{"compound": "In7GaSe6S2", "space_group": "Pm", "system": "P-for-S substitution (P_S) (site 2 of 2), 1/4 substitution", "method": "PET-OMat-S+D3(BJ) (machine-learned potential)", "substitution energy E_sub [eV]": 1.74}
{"compound": "Mo4S2Se3Te3", "space_group": "P1", "system": "As-for-Te substitution (As_Te) (site 3 of 3), 1/6 substitution", "method": "DFT (LDA)", "remark": "doubtful: it includes the strain energy of another functional's geometry", "substitution energy E_sub [eV]": 0.66}
{"compound": "InGa5AlSb7 (indium gallium aluminum antimonide)", "space_group": "Cm", "system": "Ge-for-Sb substitution (Ge_Sb) (site 4 of 7), 1/21 substitution", "method": "mBEEF", "remark": "doubtful: it includes the strain energy of another functional's geometry", "substitution energy E_sub [eV]": 0.63}
{"compound": "HfTa2NbC4 (hafnium tantalum niobium carbide)", "space_group": "Pmm2", "system": "Zr-for-Ta substitution (Zr_Ta) (site 2 of 2), 1/8 substitution", "method": "MACE-MPA-0 (machine-learned potential)", "substitution energy E_sub [eV]": -0.56}
{"compound": "Mo2SeTe3", "space_group": "P2/m", "system": "I-for-Se substitution (I_Se), 1/4 substitution", "method": "MACE-MPA-0 (machine-learned potential)", "remark": "doubtful: it includes the strain energy of another functional's geometry", "substitution energy E_sub [eV]": 0.97}
{"compound": "HfMoCN", "space_group": "P31m", "system": "In-for-Mo substitution (In_Mo) (3-fold site), 1/9 substitution", "method": "r2SCAN+SOC", "remark": "doubtful: it includes the strain energy of another functional's geometry", "substitution energy E_sub [eV]": 1.66}
{"compound": "Sn3PtS4Se4", "space_group": "P3m1", "system": "Sb-for-Sn substitution (Sb_Sn) (site 1 of 3), 1/9 substitution", "method": "PET-MAD-S 1.6 (machine-learned potential)", "remark": "doubtful: it includes the strain energy of another functional's geometry", "substitution energy E_sub [eV]": 0.73}
{"compound": "Si3C2Sn", "space_group": "P3m1", "system": "P-for-C substitution (P_C) (site 2 of 4), 1/12 substitution", "method": "MACE-MPA-0 (machine-learned potential)", "substitution energy E_sub [eV]": -1.14}
{"compound": "intermetallic Ca4Cu", "space_group": "P-1", "system": "Li-for-Cu substitution (Li_Cu), 1/6 substitution", "method": "DFT-HSE06", "substitution energy E_sub [eV]": 0.31}
{"compound": "Rb2PdO2 (rubidium palladium oxide)", "space_group": "Immm", "system": "N-for-O substitution (N_O), 1/14 substitution", "method": "DFT-r2SCAN", "substitution energy E_sub [eV]": 3.54}
{"compound": "palladium diselenide", "space_group": "Pa-3", "system": "Mn-for-Pd substitution (Mn_Pd), 1/8 substitution", "method": "DFT-PBEsol", "substitution energy E_sub [eV]": -0.45}
{"compound": "Na3Ba3SbBi2", "space_group": "P31m", "system": "Rb-for-Ba substitution (Rb_Ba), 1/9 substitution", "method": "DFT-r2SCAN", "substitution energy E_sub [eV]": 1.87}
{"compound": "4H-tin(IV) sulfide", "space_group": "P6_3mc", "system": "Mo-for-Sn substitution (Mo_Sn), 1/8 substitution", "method": "r2SCAN+rVV10", "substitution energy E_sub [eV]": 0.17}
{"compound": "In2PAs", "space_group": "Pmn2_1", "system": "Ge-for-In substitution (Ge_In) (next to 4 As), 1/16 substitution", "method": "DFT-HSE06", "remark": "doubtful: it includes the strain energy of another functional's geometry", "substitution energy E_sub [eV]": 1.44}
{"compound": "ZrSe3", "space_group": "P21/m", "system": "Zn substituting for Se (site 2 of 3), 1 in 24", "method": "DFT-r2SCAN", "remark": "doubtful: it includes the strain energy of another functional's geometry", "substitution energy E_sub [eV]": 0.39}
{"compound": "tantalum disilicide", "space_group": "P3_212", "system": "Bi-for-Si substitution (Bi_Si), 1/18 substitution", "method": "DFT-r2SCAN", "substitution energy E_sub [eV]": 3.40}
{"compound": "alpha-lanthanum metaborate", "system": "Al-for-B substitution (Al_B) (3-fold site), 1/12 substitution", "method": "DFT-r2SCAN", "remark": "doubtful: the cell isn't fully relaxed", "substitution energy E_sub [eV]": -0.94}
{"compound": "intermetallic Mo2RuCu", "space_group": "P4mm", "system": "Mn-for-Mo substitution (Mn_Mo) (next to 2 Cu, 8 Mo and 4 Ru), 1/16 substitution", "method": "DFT-r2SCAN", "remark": "doubtful: it includes the strain energy of another functional's geometry", "substitution energy E_sub [eV]": 0.19}
{"compound": "Ba2In2O5", "space_group": "C2/m", "system": "Mg substituting for In, 1 in 8", "method": "PET-OMat-S (machine-learned potential)", "substitution energy E_sub [eV]": -0.81}
{"compound": "Cd3STe2", "space_group": "Imm2", "system": "P substituting for S, 1 in 5", "method": "DFT-r2SCAN", "substitution energy E_sub [eV]": 2.19}
{"compound": "MgGa2SnN4", "space_group": "I-42m", "system": "V substituting for Sn, 1 in 4", "method": "PET-OMat-S (machine-learned potential)", "substitution energy E_sub [eV]": -2.00}
{"compound": "In4TeS3", "space_group": "Pm", "system": "Bi-for-Te substitution (Bi_Te), 1/4 substitution", "method": "DFT-PBEsol", "substitution energy E_sub [eV]": 1.46}
{"compound": "α-Zn3P2", "space_group": "P42/nmc", "system": "Ti substituting for Zn (site 1 of 3), 1 in 24", "method": "r2SCAN+D3(BJ)-ATM+SOC", "substitution energy E_sub [eV]": -0.15}
{"compound": "Tl2Cr2PbO8 (thallium chromium lead oxide)", "space_group": "R-3m", "system": "Ge-for-Cr substitution (Ge_Cr), 1/4 substitution", "method": "DFT-r2SCAN", "substitution energy E_sub [eV]": 4.53}
{"compound": "RaAs3 (radium arsenide)", "space_group": "C2/m", "system": "La-for-Ra substitution (La_Ra), 1/8 substitution", "method": "DFT-HSE06", "remark": "doubtful: it includes the strain energy of another functional's geometry", "substitution energy E_sub [eV]": -0.04}
{"compound": "BaSr2AlO4F", "space_group": "I4/mcm", "system": "Ca-for-Sr substitution (Ca_Sr), 1/8 substitution", "method": "DFT-r2SCAN", "substitution energy E_sub [eV]": -0.05}
{"compound": "Sc3VO7 (scandium vanadium oxide)", "space_group": "C222_1", "system": "Zr-for-vanadium substitution (Zr_V), 1/4 substitution", "method": "r2SCAN+rVV10", "substitution energy E_sub [eV]": -0.14}
{"compound": "Cd2Hg2SeTe3", "space_group": "Pmm2", "system": "Cu-for-Hg substitution (Cu_Hg), 1/8 substitution", "method": "DFT-HSE06", "remark": "doubtful: it includes the strain energy of another functional's geometry", "substitution energy E_sub [eV]": 0.68}
{"compound": "In4Al3As7", "space_group": "Imm2", "system": "Te substituting for As (next to 3 Al and 1 In), 1 in 14", "method": "PET-MAD-S 1.6+D3(BJ) (machine-learned potential)", "substitution energy E_sub [eV]": 0.15}
{"compound": "TiMo2Ge6 (titanium molybdenum germanide)", "space_group": "C222", "system": "Si-for-Ge substitution (Si_Ge) (next to 5 Ge, 2 Mo and 3 Ti), 1/24 substitution", "method": "vdW-DF2", "remark": "doubtful: it includes the strain energy of another functional's geometry", "substitution energy E_sub [eV]": -0.19}
{"compound": "Zr3GeSi", "space_group": "C2/m", "system": "In-for-Si substitution (In_Si), 1/6 substitution", "method": "DFT (LDA)", "remark": "doubtful: it includes the strain energy of another functional's geometry", "substitution energy E_sub [eV]": 2.06}
{"compound": "MgCd7Te8 (magnesium cadmium telluride)", "space_group": "Cm", "system": "As-for-Te substitution (As_Te) (site 3 of 8), 1/24 substitution", "method": "r2SCAN+D4+SOC", "remark": "doubtful: it includes the strain energy of another functional's geometry", "substitution energy E_sub [eV]": 1.53}